Task: estimate the DFT (PBEsol) result for Al2AsPO8 in I-4.
Answer: enthalpy of mixing ΔH_mix from the I-4 end members AlAsO4 and AlPO4 1.360 meV atom⁻¹